Task: estimate the CCSD(T)//PBE0-D3(BJ) result for the gas-phase reaction TeH(OEt) → Te + EtOH (remark: not checked against measurements; the products need a change of spin).
Answer: activation enthalpy at 298 K (one step) 152.5 kJ/mol

Task: estimate the rev-vdW-DF2 result for the CF$_4$/C54-TiSi$_2$(001) adsorption system with a bare substrate (non-dissociative adsorption, θ = 0.64 nm⁻²) (remark: the thin slab distorts; the surface is metastable, as it has a lower form).
Answer: shortest bond from adsorbate F to surface Ti 2.52 Å

Task: estimate the RPBE//rev-vdW-DF2 result for the reaction COH* → OH* + C* on Ni/Si-terminated NiSi(010) (axes b < a < c) (remark: not checked against measurements).
Answer: reaction energy (each species adsorbed separately) -1.07 eV

Q: What does harmonic transition-state theory on RPBE//rev-vdW-DF2 give for the reaction Ru(Cp)* + H* → Ru* + CpH* on Ru(10-15) (remark: the saddle is only one stage's, and another may be higher; the barrier may be far too high, as the path may not begin at the reactant's lowest pose; DFT didn't follow the whole path)?
A: The log10 of the forward rate constant in s⁻¹ (200 °C, per site at unit coverages) is -3.8, the log10 of the forward rate constant in s⁻¹ (300 °C, per site at unit coverages) is -0.9, the log10 of the forward rate constant in s⁻¹ (400 °C, per site at unit coverages) is 1.2 and the log10 of the backward rate constant in s⁻¹ (300 °C, per site at unit coverages) is 5.9.